First-principles data

Compound, Case, Theory, Remark, "Segregation energy at the most favorable segregation site, referenced to the lowest-energy bulk Rh site (negative means segregation is favorable) [eV]"
Cl at the Σ = 9 (221)[1-10] symmetric tilt grain boundary in fcc Rh, solute coverage of 1.15 nm⁻², RPBE, the same calculation in r2SCAN missed its lab check, -1.12